At the r2SCAN+rVV10 level, triclinic C₁₈H₁₆O₄ in P-1, #2 shows an electrons per atom (filled shells, C 2p) of 2.7, a band centre from the valence band top (filled shells, C 2p) of -4.94 eV, an electrons per atom (filled shells, H 1s) of 0.7, a band centre from the valence band top (filled shells, H 1s) of -5.42 eV, an electrons per atom (filled shells, O 2p) of 4.4 and a band centre from the valence band top (filled shells, O 2p) of -3.94 eV.
According to r2SCAN+U, monoclinic La₂NiAlO₆ in C2/m, #12 has an electrons per atom (filled shells, La 5d) of 1.1, a band centre from the valence band top (filled shells, La 5d) of -2.84 eV, an electrons per atom (filled shells, La 4f) of 0.2, a band centre from the valence band top (filled shells, La 4f) of -1.92 eV, an electrons per atom (filled shells, Ni 3d) of 8.0 and a band centre from the valence band top (filled shells, Ni 3d) of -3.49 eV.
According to r²SCAN, orthorhombic La₃Rh₂Cu₂Ge₄ in Immm, #71 has an electrons per atom (filled shells, La 5d) of 2.1, a band centre from the Fermi level (filled shells, La 5d) of -2.39 eV, an electrons per atom (filled shells, La 4f) of 0.2, a band centre from the Fermi level (filled shells, La 4f) of -1.92 eV, an electrons per atom (filled shells, Rh 4d) of 8.3 and a band centre from the Fermi level (filled shells, Rh 4d) of -2.95 eV.
At the r²SCAN level, Mg2Rh5ZnP2 in P4/mbm shows an electrons per atom (filled shells, Rh 4d) of 8.5, a band centre from the Fermi level (filled shells, Rh 4d) of -3.11 eV, an electrons per atom (filled shells, Zn 3d) of 10, a band centre from the Fermi level (filled shells, Zn 3d) of -7.41 eV, an electrons per atom (filled shells, P 3p) of 3.5 and a band centre from the Fermi level (filled shells, P 3p) of -6.14 eV.
At the r2SCAN+rVV10 level, C2H8N4O6Zn in P-1 shows an electrons per atom (filled shells, Zn 3d) of 10, a band centre from the valence band top (filled shells, Zn 3d) of -3.37 eV, an electrons per atom (filled shells, C 2p) of 2.2, a band centre from the valence band top (filled shells, C 2p) of -5.80 eV, an electrons per atom (filled shells, O 2p) of 5.0 and a band centre from the valence band top (filled shells, O 2p) of -3.29 eV.
According to r²SCAN, Sc2TiNi4Ge4 in Immm has an electrons per atom (filled shells, Ge 4s) of 1.4, a band centre from the Fermi level (filled shells, Ge 4s) of -9.29 eV, an electrons per atom (filled shells, Ge 4p) of 3.3 and a band centre from the Fermi level (filled shells, Ge 4p) of -3.42 eV.
At the r²SCAN level, orthorhombic BaPt₅Ge₂ in Immm, #71 shows an electrons per atom (filled shells, Ba 5p) of 6.0, a band centre from the Fermi level (filled shells, Ba 5p) of -13.14 eV, an electrons per atom (filled shells, Pt 5d) of 9.1, a band centre from the Fermi level (filled shells, Pt 5d) of -3.50 eV, an electrons per atom (filled shells, Ge 4s) of 1.5 and a band centre from the Fermi level (filled shells, Ge 4s) of -9.60 eV.
According to r²SCAN, monoclinic Y₃FeGe₃ in C2/m, #12 has an electrons per atom (filled shells, Ge 4p) of 3.1 and a band centre from the Fermi level (filled shells, Ge 4p) of -2.64 eV.
At the r2SCAN+rVV10 level, rhombohedral BiIn₂GaI₆ in R3, #146 shows an electrons per atom (filled shells, Ga 4s) of 1.9, a band centre from the valence band top (filled shells, Ga 4s) of -4.09 eV, an electrons per atom (filled shells, Ga 4p) of 1.2, an electrons per atom (filled shells, I 5p) of 5.2 and a band centre from the valence band top (filled shells, I 5p) of -2.56 eV.
According to r2SCAN+rVV10, C7H5NO5Pb in P21/c has an electrons per atom (filled shells, N 2p) of 3.6, a band centre from the valence band top (filled shells, N 2p) of -4.47 eV, an electrons per atom (filled shells, H 1s) of 0.6, a band centre from the valence band top (filled shells, H 1s) of -6.34 eV, an electrons per atom (filled shells, Pb 6s) of 1.9 and a band centre from the valence band top (filled shells, Pb 6s) of -5.02 eV.
According to r²SCAN, tetragonal MgIr₂Si₂ in I4/mmm, #139 has an electrons per atom (filled shells, Ir 5d) of 8.2, a band centre from the Fermi level (filled shells, Ir 5d) of -3.74 eV, an electrons per atom (filled shells, Si 3p) of 3.0 and a band centre from the Fermi level (filled shells, Si 3p) of -4.81 eV.
At the r²SCAN level, hexagonal BaPd₃Sn₂ in P6mm, #183 shows an electrons per atom (filled shells, Sn 5p) of 2.9 and a band centre from the Fermi level (filled shells, Sn 5p) of -3.38 eV.
At the r²SCAN level, Y2IrPdAl4 in Amm2 shows an electrons per atom (filled shells, Y 4d) of 2.0, a band centre from the Fermi level (filled shells, Y 4d) of -2.33 eV, an electrons per atom (filled shells, Ir 5d) of 8.2, a band centre from the Fermi level (filled shells, Ir 5d) of -2.97 eV, an electrons per atom (filled shells, Pd 4d) of 9.3 and a band centre from the Fermi level (filled shells, Pd 4d) of -4.00 eV.
According to r²SCAN, orthorhombic Ca₂SiO₃(OH)₂ in Pbca, #61 has an electrons per atom (filled shells, H 1s) of 0.3, a band centre from the valence band top (filled shells, H 1s) of -5.37 eV, an electrons per atom (filled shells, Si 3p) of 0.9, a band centre from the valence band top (filled shells, Si 3p) of -3.33 eV, an electrons per atom (filled shells, O 2p) of 5.2 and a band centre from the valence band top (filled shells, O 2p) of -1.93 eV.
At the r2SCAN+rVV10 level, tetragonal BiSc₃Te₂ in I4/mmm, #139 shows an electrons per atom (filled shells, Te 5s) of 1.7, a band centre from the Fermi level (filled shells, Te 5s) of -12.91 eV, an electrons per atom (filled shells, Te 5p) of 4.7 and a band centre from the Fermi level (filled shells, Te 5p) of -4.60 eV.
At the r2SCAN+rVV10 level, triclinic C₁₅H₁₁BrN₂O in P-1, #2 shows an electrons per atom (filled shells, C 2p) of 2.7, a band centre from the valence band top (filled shells, C 2p) of -4.86 eV, an electrons per atom (filled shells, H 1s) of 0.7, a band centre from the valence band top (filled shells, H 1s) of -5.63 eV, an electrons per atom (filled shells, O 2p) of 4.7 and a band centre from the valence band top (filled shells, O 2p) of -3.29 eV.
At the r²SCAN level, tetragonal Pd₉Au₂Bi in P4/mmm, #123 shows an electrons per atom (filled shells, Bi 6p) of 2.9 and a band centre from the Fermi level (filled shells, Bi 6p) of -4.60 eV.
According to r²SCAN, tetragonal Ti₅RhSb₂ in I4/mcm, #140 has an electrons per atom (filled shells, Ti 3d) of 3.0, a band centre from the Fermi level (filled shells, Ti 3d) of -1.62 eV, an electrons per atom (filled shells, Rh 4d) of 8.2, a band centre from the Fermi level (filled shells, Rh 4d) of -3.23 eV, an electrons per atom (filled shells, Sb 5s) of 1.5 and a band centre from the Fermi level (filled shells, Sb 5s) of -10.50 eV.
According to r²SCAN, cubic Ba₂InHfO₆ in Fm-3m, #225 has an electrons per atom (filled shells, Hf 5d) of 1.9, a band centre from the Fermi level (filled shells, Hf 5d) of -2.56 eV, an electrons per atom (filled shells, O 2p) of 5.1 and a band centre from the Fermi level (filled shells, O 2p) of -1.54 eV.
According to r²SCAN, monoclinic Mn₂₀Si₁₂C in P2/m, #10 has an electrons per atom (filled shells, Mn 3d) of 5.9, a band centre from the Fermi level (filled shells, Mn 3d) of -2.48 eV, an electrons per atom (filled shells, Si 3p) of 3.1, a band centre from the Fermi level (filled shells, Si 3p) of -4.35 eV, an electrons per atom (filled shells, C 2p) of 3.4 and a band centre from the Fermi level (filled shells, C 2p) of -5.02 eV.
According to r2SCAN+rVV10, C7H2Ag2O6 in C2/c has an electrons per atom (filled shells, O 2p) of 4.5 and a band centre from the valence band top (filled shells, O 2p) of -4.46 eV.
At the r²SCAN level, orthorhombic thorium digermanide in Cmcm, #63 shows an electrons per atom (filled shells, Ge 4p) of 2.6 and a band centre from the Fermi level (filled shells, Ge 4p) of -2.51 eV.
According to r²SCAN, ScFe2RuC in P4/mmm has an electrons per atom (filled shells, C 2p) of 3.5 and a band centre from the Fermi level (filled shells, C 2p) of -5.30 eV.
At the r2SCAN+rVV10 level, trigonal Pb₅Bi₂Se₂S₆ in P-3m1, #164 shows an electrons per atom (filled shells, Pb 6s) of 1.9, a band centre from the valence band top (filled shells, Pb 6s) of -7.33 eV, an electrons per atom (filled shells, Pb 6p) of 1.5, an electrons per atom (filled shells, Bi 6s) of 2.0, a band centre from the valence band top (filled shells, Bi 6s) of -10.56 eV and an electrons per atom (filled shells, Bi 6p) of 2.3.
According to r²SCAN, Na3Y2US6 in C2/m has an electrons per atom (filled shells, Y 4d) of 1.7, an electrons per atom (filled shells, U 6d) of 2.0, an electrons per atom (filled shells, U 5f) of 3.2, a band centre from the valence band top (filled shells, U 5f) of -0.19 eV, an electrons per atom (filled shells, S 3p) of 4.9 and a band centre from the valence band top (filled shells, S 3p) of -3.84 eV.
At the r2SCAN+rVV10 level, Na2LiBiBr6 in R3 shows an electrons per atom (filled shells, Bi 6s) of 2.0, a band centre from the valence band top (filled shells, Bi 6s) of -9.14 eV, an electrons per atom (filled shells, Bi 6p) of 2.0, an electrons per atom (filled shells, Br 4p) of 5.5 and a band centre from the valence band top (filled shells, Br 4p) of -1.33 eV.
According to r2SCAN+rVV10, monoclinic Tl₆I₅F in C2/m, #12 has an electrons per atom (filled shells, F 2p) of 5.6 and a band centre from the valence band top (filled shells, F 2p) of -3.32 eV.
At the r²SCAN level, trigonal NdAl₂Ge₂ in P-3m1, #164 shows an electrons per atom (filled shells, Ge 4p) of 3.2 and a band centre from the Fermi level (filled shells, Ge 4p) of -3.49 eV.
According to r²SCAN, Ba2Cu5Ga4 in Fmmm has an electrons per atom (filled shells, Ga 4p) of 2.7 and a band centre from the Fermi level (filled shells, Ga 4p) of -2.68 eV.
At the r²SCAN level, CaNb2O6 in Pbcn shows an electrons per atom (filled shells, Nb 4d) of 2.5, a band centre from the valence band top (filled shells, Nb 4d) of -3.15 eV, an electrons per atom (filled shells, O 2p) of 4.9 and a band centre from the valence band top (filled shells, O 2p) of -1.83 eV.
According to r2SCAN+U, monoclinic Li₂FeV(PO₄)₂ in P2₁/m, #11 has an electrons per atom (filled shells, O 2p) of 5.1 and a band centre from the valence band top (filled shells, O 2p) of -5.85 eV.
According to r2SCAN+rVV10, monoclinic La₆IrP₂Se₃ in C2/m, #12 has an electrons per atom (filled shells, La 5d) of 2.0, a band centre from the Fermi level (filled shells, La 5d) of -2.99 eV, an electrons per atom (filled shells, La 4f) of 0.2, a band centre from the Fermi level (filled shells, La 4f) of -2.45 eV, an electrons per atom (filled shells, Ir 5d) of 8.1 and a band centre from the Fermi level (filled shells, Ir 5d) of -2.65 eV.